First-principles data

Q: What does HSE give for interstitial O near the interface of SiO2 on the polar faces of Al0.25Ga0.75N (5.7 Å into the amorphous SiO2 from interface 2, the N face, (000-1), of Al0.25Ga0.75N against SiO2, bonded to 1 O + 1 Si at charge +1, bonded to 1 Ga + 1 Si at charge -2) (remark: one site in one model; this method missed its lab check)?
A: The +1/0 trap level above the Al0.25Ga0.75N valence band edge is 0.40 eV, the trap level (+1/0) below EC of Al0.25Ga0.75N is 3.32 eV, the (+1/0) charge transition level above the a-SiO2 VBM is 1.23 eV and the energy from the +1/0 transition level up to the amorphous SiO2 CBM is 6.24 eV.

Q: What does r²SCAN give for an N dangling bond (two Si back-bonds) carrying added F in the interface region of Si3N4 on polar Al0.25Ga0.75N (Al0.25Ga0.75N(000-1)/a-Si3N4, N face, interface 2, distance 1.8 Å into a-Si3N4) (remark: one site in one model; one charge is only metastable; the glass itself may hold the carrier; a lower structure may be missing; a nearby site is lower; a lower state of another sort isn't counted; the same calculation in HSE06 missed its lab check)?
A: The 0/-1 trap level above the Al0.25Ga0.75N valence band edge is 3.38 eV.